Simulation summary

| Formula | Case | Functional | Remark | Al 2p3/2 chemical shift referenced to the substrate's own Al 2p3/2 line [eV] |
|---|---|---|---|---|
| hydroxylated α-Al2O3(0001), with 15.3 bridging OH per nm² | Al atom (bonded to 3 C, and to O of the surface) of intact adsorbed AlEt3, coverage 0.73 per nm² | HSE06 ΔSCF on r2SCAN+rVV10 geometries | its lab check passed, but had no case like this | -0.85 |